{"compound": "Cs2HgF6", "space_group": "Fm-3m, No. 225", "system": "neutral native cesium interstitial, 36-atom supercell, elemental reference states", "method": "PET-MAD-S 1.6 (machine-learned potential)", "energy of formation [eV]": -4.73}
{"compound": "Ta3NbV2C3", "space_group": "Cm, No. 8", "system": "neutral native vanadium interstitial, 27-atom supercell, elemental reference states", "method": "HSE06", "remark": "doubtful: it includes the strain energy of another functional's geometry", "energy of formation [eV]": 3.91}
{"compound": "Y2AgZn4Al3", "space_group": "P-4m2, No. 115", "system": "neutral zinc vacancy defect (site 3 of 3), 30-atom supercell, elemental reference states", "method": "r2SCAN", "remark": "doubtful", "energy of formation [eV]": 1.09}
{"compound": "Ba2MgSeO6", "space_group": "Fm-3m, No. 225", "system": "neutral oxygen vacancy defect, 40-atom supercell, elemental reference states", "method": "WC", "remark": "doubtful: it includes the strain energy of another functional's geometry", "energy of formation [eV]": 1.91}
{"compound": "Sc3PdCu8", "space_group": "P3m1, No. 156", "system": "neutral palladium on the copper site (site 3 of 4), 36-atom supercell, elemental reference states", "method": "optPBE-vdW", "remark": "doubtful: it includes the strain energy of another functional's geometry", "energy of formation [eV]": -0.66}
{"compound": "Cd3Zn3S4Se2", "space_group": "P-4m2, No. 115", "system": "neutral selenium vacancy defect, 24-atom supercell, elemental reference states", "method": "r2SCAN", "energy of formation [eV]": 3.04}
{"compound": "Ti2Ir2In", "space_group": "P4/mbm", "system": "neutral Ti-on-In antisite, 30-atom cell, from the pure elements", "method": "HSE06", "remark": "doubtful: it includes the strain energy of another functional's geometry", "energy of formation [eV]": -0.10}
{"compound": "Pt4SSe5Te2", "space_group": "P1, No. 1", "system": "neutral selenium on the platinum site (site 4 of 4), 24-atom supercell, elemental reference states", "method": "rev-vdW-DF2", "remark": "doubtful: it includes the strain energy of another functional's geometry", "energy of formation [eV]": 1.55}
{"compound": "Ti5TaIr2", "space_group": "P-4m2, No. 115", "system": "neutral iridium on the titanium site (site 1 of 2), 32-atom supercell, elemental reference states", "method": "rev-vdW-DF2", "remark": "doubtful: it includes the strain energy of another functional's geometry", "energy of formation [eV]": -1.05}
{"compound": "La2Au3Zn6", "space_group": "P31m, No. 157", "system": "neutral gold on the zinc site (8-fold site), 33-atom supercell, elemental reference states", "method": "r2SCAN+D4", "energy of formation [eV]": -0.48}
{"compound": "Sr2CaPd3Sb4", "space_group": "P-4m2, No. 115", "system": "neutral antimony vacancy defect (site 3 of 3), 30-atom supercell, elemental reference states", "method": "MACE-MPA-0 (machine-learned potential)", "energy of formation [eV]": 1.64}
{"compound": "CrPd3", "space_group": "Fmmm, No. 69", "system": "neutral oxygen in an interstitial position, Pd-rich limit, 32-atom supercell", "method": "PBEsol", "energy of formation [eV]": -0.07}
{"compound": "Sc3MoN4", "space_group": "P2/c", "system": "neutral Mo vacancy, 32-atom cell, from the pure elements", "method": "PBEsol", "energy of formation [eV]": 3.58}
{"compound": "La3Pt2Si4", "space_group": "C2/m, No. 12", "system": "neutral platinum on the silicon site (next to 2 Pt and 1 Si), 27-atom supercell, elemental reference states", "method": "r2SCAN", "energy of formation [eV]": 0.15}
{"compound": "Hf2ZrNbN4", "space_group": "P4/mmm, No. 123", "system": "neutral nitrogen vacancy defect (next to 4 Hf and 2 Zr), 32-atom supercell, elemental reference states", "method": "OFR2", "remark": "doubtful: it includes the strain energy of another functional's geometry", "energy of formation [eV]": 3.53}
{"compound": "Zr2Pd2Cu2GaAl", "space_group": "P-4m2, No. 115", "system": "neutral palladium on the copper site, 32-atom supercell, elemental reference states", "method": "PET-OMAD-S (machine-learned potential)", "energy of formation [eV]": -0.79}
{"compound": "Ru5Ir", "space_group": "P-62m, No. 189", "system": "neutral ruthenium vacancy defect (next to 2 Ir and 10 Ru), Ir-rich limit, 36-atom supercell", "method": "PBEsol", "energy of formation [eV]": 2.79}
{"compound": "SiSbSe3", "system": "neutral Se-on-Si antisite in a sheet, 30-atom cell, from the pure elements", "method": "PBEsol", "energy of formation [eV]": 1.77}
{"compound": "Ge3Si2", "space_group": "C2/c, No. 15", "system": "neutral native germanium interstitial, Ge-rich limit, 50-atom supercell", "method": "r2SCAN+SOC", "remark": "doubtful: it includes the strain energy of another functional's geometry", "energy of formation [eV]": 4.39}
{"compound": "MgZrPtPd", "space_group": "F-43m, No. 216", "system": "neutral platinum on the zirconium site, 32-atom supercell, elemental reference states", "method": "SevenNet-l3i5 (machine-learned potential)", "energy of formation [eV]": 0.70}
{"compound": "Sr4PtPd5P6", "space_group": "Immm, No. 71", "system": "neutral native strontium interstitial, 32-atom supercell, elemental reference states", "method": "HSE06", "remark": "doubtful: it includes the strain energy of another functional's geometry", "energy of formation [eV]": 3.48}
{"compound": "Sr2ScPd7P3", "space_group": "I-4m2, No. 119", "system": "neutral phosphorus vacancy defect (4-fold site), 26-atom supercell, elemental reference states", "method": "PBEsol", "energy of formation [eV]": 3.01}
{"compound": "Zn8S3Se3Te2", "space_group": "P3m1, No. 156", "system": "neutral sulfur vacancy defect (site 2 of 3), 48-atom supercell, elemental reference states", "method": "r2SCAN+D3(BJ)", "energy of formation [eV]": 4.39}
{"compound": "FeAl2B2", "space_group": "P4/mbm, No. 127", "system": "neutral aluminum on the iron site, 40-atom supercell, elemental reference states", "method": "SevenNet-l3i5 (machine-learned potential)", "energy of formation [eV]": 2.44}
{"compound": "ScPd5In2", "space_group": "I4/mmm", "system": "neutral Sc-on-In antisite, 32-atom cell, from the pure elements", "method": "PBEsol", "energy of formation [eV]": -1.15}
{"compound": "PtNiSb4", "space_group": "P2/m, No. 10", "system": "neutral nickel vacancy defect, 24-atom supercell, elemental reference states", "method": "MS-B86bl", "remark": "doubtful: it includes the strain energy of another functional's geometry", "energy of formation [eV]": 2.00}
{"compound": "YbCu4Al8", "space_group": "Immm, No. 71", "system": "neutral aluminum vacancy defect (14-fold site), 26-atom supercell, elemental reference states", "method": "HSE06", "remark": "doubtful: it includes the strain energy of another functional's geometry", "energy of formation [eV]": 1.11}
{"compound": "SrSiV2O8", "space_group": "P-3, No. 147", "system": "neutral copper in an interstitial position, 36-atom supercell, elemental reference states", "method": "PBEsol", "energy of formation [eV]": 2.46}
{"compound": "ScAuAl", "space_group": "P-62c", "system": "neutral Al vacancy, 36-atom cell, from the pure elements", "method": "optB88-vdW", "remark": "doubtful: it includes the strain energy of another functional's geometry", "energy of formation [eV]": 1.98}
{"compound": "NaBaGaF6", "space_group": "P312, No. 149", "system": "neutral native gallium interstitial, 27-atom supercell, elemental reference states", "method": "PBEsol", "energy of formation [eV]": 2.60}
{"compound": "Cd3Zn3S2Se4", "space_group": "P3m1", "system": "neutral Cd-on-Zn antisite (next to 3 S and 1 Se), 48-atom cell, from the pure elements", "method": "PET-OMat-S+D3(BJ) (machine-learned potential)", "energy of formation [eV]": 0.06}
{"compound": "PtNi3Al4", "space_group": "I4/mmm, No. 139", "system": "neutral platinum vacancy defect, 32-atom supercell, elemental reference states", "method": "r2SCAN", "energy of formation [eV]": 2.28}